Calculated properties

formula & case & theory & remark & result \\
\hline
amorphous HfO2 with 6.7 OH per nm² & reaction O-H* + HfCpCl3 → O-HfCl3* + CpH (HfCpCl3 = trichloro(cyclopentadienyl)hafnium) at a full inhibitor layer of butanethiol (bound by BuSH + OH* → C4H9S* + H2O; 3.3 per nm²), less one molecule per cell,, 1.19 nm² cell, gas at 10 Pa & transition-state theory on r2SCAN+rVV10 & not checked against measurements; one patch of a glass that a learned potential made; with estimated vibrations & log₁₀ of the Arrhenius prefactor for the surface reaction starting from the adsorbed state, in s⁻¹, at 250 °C 12.6; log10 k$_{fwd}$ (k$_{fwd}$ in s⁻¹, adsorbed reactant) at 250 °C -2.3 \\
TiN (100), bare & inhibitor layer of 2,2,6,6-tetramethyl-3,5-heptanedione (enol) (bound by Hthd → C11H19O2* + ½ H2), 0.6 molecules per nm² in a 1.78 nm² surface cell & r2SCAN+rVV10 & - & E$_{vac}$ − E$_F$ 2.74 eV \\
bare (0001) face of ruthenium & reaction Hf(NMe2)4 → C8H23HfN4* + H* (by C-H scission; Hf(NMe2)4 = tetrakis(dimethylamido)hafnium) at a full inhibitor layer of phenol (bound by phenol → C6H5O* + ½ H2; 2.5 per nm²), less one molecule per cell,, surface cell area 1.57 nm² & r2SCAN+rVV10 & an unconfirmed saddle & reacting C-H distance at the transition state 1.63 Å; reacting H-Ru distance at the transition state 1.73 Å; reacting C-Ru distance at the transition state 2.47 Å \\
bare (111) face of copper & reaction [C5H7O2]* + AlMe2(OiPr) → Me* + [C5H7O2]AlMe(OiPr)* (AlMe2(OiPr) = isopropoxodimethylaluminium) at a full inhibitor layer of acetylacetone (enol) (bound by Hacac → C5H7O2* + ½ H2; 2.7 per nm²), surface cell area 1.48 nm², p = 10 Pa & transition-state theory on optB88-vdW//r2SCAN+rVV10 & not checked against measurements; a product has no bond to the surface, and might desorb; from a constrained structure, not a true saddle; with estimated vibrations & log10 of the rate constant of the reverse reaction in s⁻¹ at 250 °C 2.6 \\
bare (110) face of tungsten & reaction C3H9Si* → CH3* + C2H6Si* at a full inhibitor layer of chlorotrimethylsilane (bound by SiMe3Cl → SiC3H9* + Cl*; 2.0 per nm²), surface cell area 1.48 nm² & transition-state theory on r2SCAN+rVV10 & this method missed its lab check on layers' densities and losses; the products may lie far above their lowest places; with estimated vibrations & log10 of the rate constant of the reverse reaction in s⁻¹ at 250 °C 11.0 \\
amorphous SiO2 with 4.1 OH per nm² & reaction O-H* + HfCl4 → O-HfCl3* + HCl at a full inhibitor layer of octylphosphonic acid (bound by OctPO3H2 + OH* → PC8H18O3* + H2O; 4.1 per nm²), less one molecule per cell,, 1.45 nm² cell, gas at 10 Pa & transition-state theory on r2SCAN+rVV10 & not checked against measurements; from a constrained structure, not a true saddle; one patch of a glass that a learned potential made; the reference layer relaxed to a lower form; the slab has a lower form; the top may be a constrained point on the way into the layer; with estimated vibrations & log₁₀ of the Arrhenius prefactor for the surface reaction starting from the adsorbed state, in s⁻¹, at 250 °C 12.1; log10 k$_{fwd}$ (k$_{fwd}$ in s⁻¹, adsorbed reactant) at 250 °C 8.6 \\